r2SCAN+U predicts that NiV3O8 [P1] has an energy above hull of 51 meV/atom and a density of 4.12 g/cm³.
DFT (r2SCAN) predicts that a (1 0 1)-oriented CdHf₂ surface [I4/mmm, tetragonal] (outermost layer Cd, subsurface Hf and, on the other side, outermost layer Hf, subsurface Hf) has a mean surface energy of 1.88 J/m² and a mean tensile surface stress averaged over directions of 1.4 N/m.
hybrid DFT (HSE06) gives a nearest-neighbor Sc_Si–Sc_Si pair in 4H-SiC a binding energy (positive if they attract) (Fermi level at the valence band's top) of -0.02 eV, a binding energy (positive if they attract) (Fermi level at mid-gap) of -0.48 eV, a binding energy (positive if they attract) (Fermi level at the conduction band's bottom) of -0.48 eV and a binding energy (positive if they attract) (between neutral defects) of -0.02 eV.
hybrid DFT (HSE06) predicts that a (1 1 0)-oriented Ba₃P₂ surface [I4̄2d, tetragonal] (outermost layer half a plane of Ba, subsurface Ba₂P₂, P, Ba, 2 P, Ba, P, Ba₂P₂, 6 Ba and Ba₂P₂, from the bulk band edges) has an ionization energy of 2.72 eV.
r2SCAN+rVV10 predicts that the (11-20) surface of Ba3YScS6 [R-3c] (ending in 2 Ba over 2 S) has a surface energy of 0.67 J/m2.
DFT (r2SCAN) predicts that a (101̄0)-oriented 6H-ZnS surface (outermost layer ZnS, subsurface ZnS, from the bulk band edges) has an ionization energy of 6.60 eV. In the lab, ZnS (phase not stated) shows an ionisation energy of 7.5 eV (photothreshold).
DFT (r2SCAN) predicts that a (1 0 0)-oriented Ta₂S surface [Pbcm, orthorhombic] (outermost layer 2 S, subsurface Ta) has a surface energy of 1.02 J/m2.
DFT (r2SCAN) predicts that a (0 1 0)-oriented AuCa₂N surface [Cmcm, orthorhombic] (outermost layer Au, subsurface Ca) has a work function of 3.99 eV.